DFT results

tetragonal KCs2 [No. 140] was studied in DFT-r2SCAN, where its formation energy per atom equals 0.01 eV/atom.
Experimentally, Al2BaO4 (P63) has a band gap of 5.8 eV (approximate). Within DFT-HSE06, orthorhombic Al2BaO4 [No. 19] is found to have a calculated minimum vertical gap between the valence and conduction bands of 5.87 eV.
cubic CaBaCs2H6 [No. 225] was studied in DD-r2SCANH with spin-orbit coupling, where its calculated E_gap equals 5.05 eV.
Within DFT-HSE06, Sc3Nb2Bi3 [P63/mcm] is found to have a calculated E_gap of 0.00 eV.
Within DFT-r2SCAN, monoclinic LaSeO3F [No. 14] is found to have a shear elastic modulus of 26 GPa and an E of 69 GPa.
Within r2SCAN+U, triclinic Ti5Ca6H4O14 [No. 1] (no spin) is found to have a cell volume per atom of 11.7 Å³/atom.
Within r2SCAN+U, Ni7Al2O10 [P-1] is found to have a decomposition energy (negative if stable) of 70 meV atom⁻¹.
tetragonal Sr23NaB8N24 [No. 123] was studied in DFT-r2SCAN, where its formation energy per atom equals -1.07 eV/atom.
Within DFT-r2SCAN, tetragonal Zr2Al2P2F7 [No. 139] is found to have a theoretical density of 3.82 g/cm^3, an E_coh of 5.56 eV/atom and a D(EF) of 0.137 per eV per atom.
The (112) surface of TaGaAl2 [I4/mmm] was studied in DFT-r2SCAN, where its work function equals 4.36 eV.
Within DFT-r2SCAN, KCdAlP2 [P2/m] is found to have a shear elastic modulus of 30 GPa and an E of 73 GPa.
Within DFT-r2SCAN, the H interstitial in trigonal Ta2ZrC3 [No. 164] is found to have an E_bind (single H interstitial) of -1.55 eV, a ΔV on adding one H atom of 2.7 Å^3 and a net cell magnetic moment change ΔM for one added H atom of 0.00 μB.
Within r2SCAN+rVV10, CaBi6S9 [P-31m] is found to have a cell volume per atom of 27.4 Å³/atom.
Within DFT-r2SCAN, orthorhombic Rh8Sr3O16 [No. 25] is found to have an area-averaged γ of the equilibrium crystal shape (ECS) of 1.02 J/m², a Wulff area ratio A_{hkl}/A_total for the dominant form of 43 %, an equilibrium morphology flatness of 2.06, a Wulff shape elongation of 1, a sphericity of the Wulff shape of 0.85 and a formation energy ΔEf for a 5 nm crystallite of -1.315 eV/atom.
Within DFT-r2SCAN, hexagonal Re4TaC3 [No. 187] is found to have a compression modulus of 391 GPa.
The H interstitial in trigonal Sn2Cd3TeI4Br4 [No. 164] was studied in a hydrogen-like model (on r2SCAN+rVV10's band mass) (remark: a hydrogen-like estimate), where its acceptor ionization energy ΔEA from the valence band edge equals 0.05 eV and its deepest defect energy level (above the VBM or below the CBM, whichever is closer) equals 0.05 eV.
Within DFT-r2SCAN, GaAs3O9 [P21/c] is found to have a theoretical density of 3.79 g/cm^3, a decomposition energy (negative if stable) of 32 meV atom⁻¹ and an E_coh of 4.23 eV/atom.
Within DFT-r2SCAN, rhombohedral InTlO2 [No. 166] is found to have a theoretical density of 9.43 g/cm^3, a decomposition energy (negative if stable) of 70 meV atom⁻¹ and an E_coh of 3.88 eV/atom.
the (100) cubic InIrRuHf surface [No. 216] was studied in DFT-r2SCAN, where its γ_surf equals 2.48 J/m².
the (100) monoclinic Sn3Pt7 surface [No. 12] was studied in the study of adsorption in BEEF-vdW (on RPBE's structures), where its BEEF-vdW error estimate for E_ads(O) equals 0.25 eV, its σ(E_ads) of CO from the BEEF-vdW ensemble equals 0.19 eV and its standard deviation of E_ads(O) − E_ads(CO) over the BEEF-vdW ensemble equals 0.18 eV.
Within r2SCAN+rVV10, tetragonal AlHg2NaTe4 [No. 121] is found to have a cell volume per atom of 34.1 Å³/atom.
Within DFT (LDA), Ni2GeAs [P-6m2] is found to have a cell volume per atom of 13.3 Å³/atom.
Within DFT-HSE06, rhombohedral BiLa3O6 [No. 148] is found to have a calculated E_gap of 3.87 eV.
Within DFT-HSE06, monoclinic SnFe2Se5 [No. 14] is found to have a calculated minimum vertical gap between the valence and conduction bands of 1.59 eV.
monoclinic ZrZnK2Se3S [No. 6] was studied in DFT-r2SCAN, where its high-frequency dielectric constant ε∞ (r2SCAN) equals 6.01.
Within DFT-r2SCAN, rhombohedral GeSi [No. 166] is found to have a cell volume per atom of 21.4 Å³/atom.
cubic Ni4GeSi7 [No. 215] was studied in DFT-r2SCAN, where its shear elastic modulus equals 55 GPa and its E equals 149 GPa.
Within r2SCANh, triclinic TiGa7AuMg15Ag8S32 [No. 1] is found to have a magnetic moment of 0.00 Bohr magnetons per atom.
phenakite-type Be2GeO4 (start: r²SCAN) was studied in GW (G₀W₀@r2SCAN), where its calculated E_gap equals 7.58 eV.
the (112) tetragonal Ga6Ag5O12 surface [No. 82] was studied in DFT-r2SCAN, where its γ_surf equals 1.04 J/m².
Within DFT-PBEsol, monoclinic In2YBa3O4 [No. 11] is found to have a shear elastic modulus of 27 GPa and an E of 68 GPa.
Na3Li(C2O4)2 [P-1] was studied in r2SCAN+rVV10, where its EST(h⁺) equals 1.36 eV and its single-particle level of the hole polaron measured from the VBM equals 3.38 eV.